Simulation summary

Compound	System	Functional	Remark	Quadrupole coupling C_Q of ¹⁷O [MHz]	Field-gradient asymmetry η
non-crystalline InGaZnO4	O atom (bonded to 3 In and 1 Ga; to 2 In and 1 Ga without the defect; 3.28 Å from the defect) at interstitial H (charge -1; as a hydroxyl; nearest metals Ga at 2.4 Å, In at 2.5 Å, In at 2.7 Å, In at 2.9 Å and In at 3.1 Å)	DFT-r2SCAN	such values missed their lab check; a learned potential made the glass; metals trap two of the electrons, and in HSE06 such forms are almost never as stable as charge +1; includes a lasting rearrangement of the glass	-2.38	0.64